formula  space group  case  theory  remark  result  observed
Al8As5PSb2  Cm  V_Al[0] (site 3 of 8), vs. pure elements, 32 atoms/cell  DFT (LDA)  doubtful: it includes the strain energy of another functional's geometry  formation energy E_f 4.21 eV  -
PdSnTi6  Pm-3  V_Sn[0], cell size N_atoms = 32  r²SCAN+rVV10  -  DOS within ~0.4 eV of EF 1.198 states/eV per atom  -
TlAgSnFCl5  Imm2  -  DFT (r2SCAN)  doubtful: the cell and its end members may not have kept one structure  energy of mixing ΔE_mix (reference states: Tl2SnFCl5 and Ag2SnFCl5, both in space group I4mm) 1.249 meV/atom  -
(001) AsCoV surface  Pnma  6.8-Å-thick slab  PBEsol+DMFT  -  largest long-lived d-shell local moment in the paramagnetic state 1.366 μ_B; max. instantaneous d moment 2.322 μ_B; m*/m_band 2.101  -
Hf5ZrRu6  Cmmm  (010) surface, 6.8 Å film  GAM  doubtful: it includes the strain energy of another functional's geometry  surface formation energy 2.72 J m⁻²  -
Al3GaP4  Pmm2  Sn_Al (site 1 of 2), 1-in-12 replacement  DFT (PBEsol)  doubtful  substitution energy 1.96 eV  -
NaO6RuSr2  P21/c  Sr_Na[0], cell size N_atoms = 40  hybrid DFT (HSE06)  doubtful  calculated largest energy gap near the Fermi level 0.447 eV  -
Br2CN2Pb2  C2/m  -  DFT (PBEsol)  -  electron band mass 0.51 m0  -
AlGeTa6  Pm-3  C_i[0], cell size N_atoms = 32  DFT (PBEsol)  -  DOS within ~0.4 eV of EF 0.893 states/eV per atom  -
Hf3Zr2CN4  I4mm  Si substituting for C, 1 in 5  DFT (PBEsol)  -  DOS within ~0.4 eV of EF 0.277 states/eV per atom  -
AgCuHgSiSe4  I-4  -  LC-ωPBE  -  calculated largest energy gap near the Fermi level 5.324 eV; calculated HOMO-LUMO gap 5.324 eV  -
Hf3S4Te2  C2/m  two-dimensional (2D) nanosheet, 2-layer stack  HSE06+D3(BJ)  -  calculated band-gap energy 0.00 eV  -
BC2LaY  I4mm  -  PET-OMat-S (machine-learned potential)  -  E_form -0.38 eV per atom  -
AsCuLaMgP  Cm  -  WC  doubtful: it includes the strain energy of another functional's geometry  E_form -0.85 eV per atom  -
MoPt3  Pmmm  -  hybrid DFT (HSE06)  -  DOS within ~0.2 eV of EF 0.531 states/eV per atom; average Fermi velocity 7.049 10⁵ m/s  -
CuIn6Sb2  P-62m  -  DFT (LDA)  -  DOS within ~0.2 eV of EF 0.471 states/eV per atom  -
Cu4SSb4Se3Te4  Pm  -  MACE-MPA-0+D3(BJ) (machine-learned potential)  -  K0 45 GPa  -
MoSe4Ta  Pm  two-dimensional (2D) nanosheet, 2-layer stack  DFT (LDA)  -  DOS within ~0.2 eV of EF 0.570 states/eV per atom  -
GaPd2SbTi2  I-42d  Nb_Ti, 25% Nb substitution  hybrid DFT (HSE06)  -  calculated largest energy gap near the Fermi level 0.744 eV; calculated HOMO-LUMO gap 0.000 eV  -
alpha-Ga2O3  R-3c  -  hybrid DFT (HSE06)  -  calculated Eg (direct) 4.886 eV  smallest direct gap = 5.32 eV (corundum)
wolframite-type GaTaO4  P2/c  (001) surface, 5.0 Å film  DFT (PBEsol)  -  calculated Eg (direct) 2.932 eV  -
Al4Au8Ca  C2/m  In_Al, 1-in-8 replacement  DFT (r2SCAN)  -  substitution energy 0.83 eV  -
Cu2MgSnTe4  I-42m  Nb_Sn, 1-in-4 replacement  MACE-MPA-0+D3(BJ) (machine-learned potential)  -  substitution energy 0.80 eV  -
MoNb14Rh  P4/mmm  Ta_Nb (site 1 of 5), 1-in-28 replacement  r²SCAN+SOC  doubtful: it includes the strain energy of another functional's geometry  substitution energy -0.05 eV  -